Simulation summary

Zn4SSe3 in Amm2 / r2SCAN / enthalpy of formation -0.87 eV per atom
MgSc3N in Cmmm, #65 / BEEF-vdW / enthalpy of formation -0.78 eV per atom
ordered Mn2HgS2.5Se0.5 in P3m1, #156 / PET-OMat-S (machine-learned potential) / enthalpy of formation -0.39 eV per atom
LiGaSe2 in P-4m2, #115 / r²SCAN+D4 / enthalpy of formation -1.03 eV per atom
GaTaO4 in P1, #1 / r2SCAN / enthalpy of formation -2.67 eV per atom
ordered Hf0.75Ti0.25P in P-6m2, #187, P-6m2 order with 50% unlike pairs / PBEsol / enthalpy of formation -1.35 eV per atom
MnAgCuAl in F-43m, #216 / HSE06 (remark: doubtful: it includes the strain energy of another functional's geometry) / enthalpy of formation -0.09 eV per atom
WMoRuIr5 in Pmm2, #25 / mBEEF (remark: doubtful: it includes the strain energy of another functional's geometry) / enthalpy of formation -0.28 eV per atom
Sc2Pt2Ge3 in Cmcm, #63 / BLYP (remark: doubtful: it includes the strain energy of another functional's geometry) / enthalpy of formation -0.60 eV per atom
Cr2AlN in P63/mmc / PET-OMat-S (machine-learned potential) / enthalpy of formation -0.39 eV per atom
Pb3SeTe2 in Immm / PBEsol / enthalpy of formation -0.42 eV per atom
PtAg4In in P-6m2, #187 / MACE-MPA-0 (machine-learned potential) / enthalpy of formation 0.03 eV per atom
CdZnHfSe4 in I-4, #82 / HSE06 / enthalpy of formation -0.94 eV per atom
GeCPb6 in Cmm2 / r2SCAN / enthalpy of formation 0.40 eV per atom
Li2MgI4 in Cmmm, #65 / PBEsol / enthalpy of formation -1.35 eV per atom
Lu2Ni4InSi3 in P-4m2, #115 / r2SCAN / enthalpy of formation -0.68 eV per atom